Computed values

- baddeleyite-type hafnium oxide, S_O-Va_O associate, O sites: CN = 3 to Hf, d_avg = 2.08 Å, and CN = 3 to Hf, d_avg = 2.08 Å, M = 1 μB (q = +3), 0 μB (q = +2), metastable at q = +3: DD-r2SCAN (remark: it has rearranged away from the named sites; one charge is never the lowest (negative U)) generalized coordinate change ΔQ, charge states +3/+2 3.28 amu^½ Å, maximum atomic displacement between charge states +3 and +2 0.21 angstrom
- beta-silicon nitride, C_Si-C_Si associate, total spin moment of 1 μB in the +1 charge state and 0 μB in the 0 charge state, with a metastable structure in the +1 charge state: r²SCAN (remark: the pair isn't bound at some charges) generalized coordinate change ΔQ, charge states +1/0 1.09 amu^½ Å, maximum atomic displacement between charge states +1 and 0 0.13 angstrom
- gallium nitride, Fe_Ga-F_i associate, total spin moment of 3 μB in the +1 charge state and 4 μB in the 0 charge state, with a metastable structure in the +1 charge state: DD-r2SCAN (remark: the same atoms are lower as another defect; the pair isn't bound at some charges) generalized coordinate change ΔQ, charge states +1/0 1.46 amu^½ Å, maximum atomic displacement between charge states +1 and 0 0.09 angstrom
- alpha-quartz germanium dioxide, P_Ge defect, spin state with total moment 1 μB for defect charge 0 and 0 μB for defect charge -1: HSE06 (remark: one charge is never the lowest (negative U)) generalized coordinate change ΔQ, charge states 0/-1 3.70 amu^½ Å, maximum atomic displacement between charge states 0 and -1 0.31 angstrom
- tetragonal strontium titanate, Va_Ti defect, total spin moment of 0 μB in the 0 charge state and 1 μB in the -1 charge state, with a metastable structure in the 0 charge state: r²SCAN (remark: a lower electronic state was found; one charge is never the lowest (negative U); one charge would lose its carrier to a band; depends on the cell's size; may include a distortion of the host itself) generalized coordinate change ΔQ, charge states 0/-1 3.14 amu^½ Å, maximum atomic displacement between charge states 0 and -1 0.44 angstrom
- germanium, Al_Ge-S_Ge associate, spin state with total moment 1 μB for defect charge 0 and 0 μB for defect charge -1: HISS (remark: it has rearranged away from the named sites) generalized coordinate change ΔQ, charge states 0/-1 5.81 amu^½ Å, maximum atomic displacement between charge states 0 and -1 0.67 angstrom
- rutile titanium dioxide (P4_2/mnm, #136), Au_Ti defect, spin state with total moment 0 μB for defect charge +1 and 1 μB for defect charge 0: HISS (remark: one charge is never the lowest (negative U); depends on the cell's size; a lower state was found) generalized coordinate change ΔQ, charge states +1/0 1.42 amu^½ Å, maximum atomic displacement between charge states +1 and 0 0.16 angstrom
- magnesium oxide, Pd_Mg defect, spin state with total moment 1 μB for defect charge +1 and 2 μB for defect charge 0: r²SCAN generalized coordinate change ΔQ, charge states +1/0 1.35 amu^½ Å, maximum atomic displacement between charge states +1 and 0 0.14 angstrom
- gallium phosphide, P_i defect, spin state with total moment 1 μB for defect charge 0 and 0 μB for defect charge -1: r²SCAN generalized coordinate change ΔQ, charge states 0/-1 6.89 amu^½ Å, maximum atomic displacement between charge states 0 and -1 0.45 angstrom
- zinc blende silicon carbide, N_i defect, spin state with total moment 1 μB for defect charge +2 and 0 μB for defect charge +1: r²SCAN (remark: the spin is unsure; a lower electronic state was found) generalized coordinate change ΔQ, charge states +2/+1 0.93 amu^½ Å, maximum atomic displacement between charge states +2 and +1 0.08 angstrom
- a Si vacancy near the interface of Si4O5N2 on Si(001), 3.3 Å into the Si from interface 2, at a site bonded to 4 Si: HSE06 (remark: one site in one model; includes a wider rearrangement of the stack; the carrier is trapped on other atoms nearby; its rebonding leaves an atom further out short of a bond; not converged with the cell's size; a broken-symmetry spin state; this method missed its lab check; includes rebonding) offset ΔQ of the potential energy minima in the configuration coordinate diagram, 0/-2 16.4 amu^½ Å
- β-gallium oxide, S_O-Va_O associate, O sites: CN = 3 to Ga, d_avg = 1.91 Å, and CN = 3 to Ga, d_avg = 1.91 Å, M = 1 μB (q = +1), 0 μB (q = 0), metastable at q = 0: r²SCAN (remark: one charge is never the lowest (negative U)) generalized coordinate change ΔQ, charge states +1/0 4.99 amu^½ Å, maximum atomic displacement between charge states +1 and 0 0.49 angstrom
- Hf on Si's site near the interface of pseudomorphic Si0.75Ge0.25 on Si(001), distance from interface 1 into Si0.75Ge0.25 = 2.1 Å, 4 bonds to Si: HSE06 (remark: one site in one model; one charge is only metastable; includes a wider rearrangement of the stack; includes rebonding) offset ΔQ of the potential energy minima in the configuration coordinate diagram, +2/0 22.1 amu^½ Å
- silicon, N_Si-C_i associate, spin state with total moment 0 μB for defect charge +1 and 1 μB for defect charge 0: HSE06 generalized coordinate change ΔQ, charge states +1/0 1.77 amu^½ Å, maximum atomic displacement between charge states +1 and 0 0.31 angstrom
- sapphire (alumina), As_O defect, total spin moment of 0 μB in the +3 charge state and 1 μB in the +2 charge state, with a metastable structure in the +3 charge state: r²SCAN (remark: it has rearranged away from the named sites; one charge is never the lowest (negative U)) generalized coordinate change ΔQ, charge states +3/+2 3.61 amu^½ Å, maximum atomic displacement between charge states +3 and +2 0.34 angstrom
- cadmium telluride, Te_i defect, spin state with total moment 0 μB for defect charge +2 and 1 μB for defect charge +1: DD-r2SCAN (remark: the same atoms are lower as another defect) generalized coordinate change ΔQ, charge states +2/+1 16.74 amu^½ Å, maximum atomic displacement between charge states +2 and +1 1.05 angstrom
- HfSiO4 (I41/amd), vanadium (V, which isn't a vacancy) on Hf's site, net spin 0 μB at charge +1 and 1 μB at charge 0: DD-r2SCAN generalized coordinate change ΔQ, charge states +1/0 1.78 amu^½ Å, maximum atomic displacement between charge states +1 and 0 0.11 angstrom
- cubic yttrium oxide (Ia-3, #206), F_O defect, spin state with total moment 0 μB for defect charge +1 and 1 μB for defect charge 0: HISS generalized coordinate change ΔQ, charge states +1/0 2.94 amu^½ Å, maximum atomic displacement between charge states +1 and 0 0.18 angstrom
- interstitial oxygen near the interface between amorphous HfO2 and monolayer WS2, 0.1 Å into the monolayer WS2 from interface 1, bonded to 1 S at charge 0, bonded to 1 H + 1 Hf at charge -2: HSE06+D3(BJ) (remark: one site in one model; a metastable level; its depth differs with its charge; this method missed its lab check; includes rebonding) offset ΔQ of the potential energy minima in the configuration coordinate diagram, 0/-1 11.8 amu^½ Å
- H interstitial near the interface of SiO2 on the (0001) and (000-1) faces of 4H-SiC, model 3, 4.9 Å into 4H-SiC from interface 1, Si face (0001) of 4H-SiC against SiO2, bonded to 1 C + 1 Si at charge +1 and to 3 Si at charge -1: HSE06 (remark: one site in one model; this method missed its lab check; includes rebonding) offset ΔQ of the potential energy minima in the configuration coordinate diagram, +1/-1 2.8 amu^½ Å
- cubic diamond (carbon), N_C-Va_C associate, spin state with total moment 2 μB for defect charge -1 and 1 μB for defect charge -2: HSE06 generalized coordinate change ΔQ, charge states -1/-2 0.39 amu^½ Å, maximum atomic displacement between charge states -1 and -2 0.04 angstrom
- A-lanthanum oxide, Ni_La defect, spin state with total moment 1 μB for defect charge -2 and 0 μB for defect charge -3: r²SCAN (remark: it has rearranged away from the named sites) generalized coordinate change ΔQ, charge states -2/-3 5.06 amu^½ Å, maximum atomic displacement between charge states -2 and -3 0.50 angstrom
- monoclinic IGZO (P2/m, #10), N_O-Va_Zn associate, cation-ordered model, O sublattice site surrounded by 2 Ga + 2 Zn at 2.03 Å on average, spin moment 0 μB at charge -1 and 1 μB at charge -2, higher-energy local minimum at charge -1: DD-r2SCAN (remark: one charge is never the lowest (negative U); a lower electronic state was found) generalized coordinate change ΔQ, charge states -1/-2 2.18 amu^½ Å, maximum atomic displacement between charge states -1 and -2 0.11 angstrom
- interstitial O near the interface of amorphous HfO2 on amorphous In2O3, 1.7 Å into the amorphous HfO2 from interface 2, bonded to 2 In + 1 O at charge +2, bonded to 2 Hf + 1 In at charge -2: HSE06 (remark: one site in one model; not converged with the cell's size; its depth differs with its charge; this method missed its lab check; includes rebonding) offset ΔQ of the potential energy minima in the configuration coordinate diagram, +2/0 23.2 amu^½ Å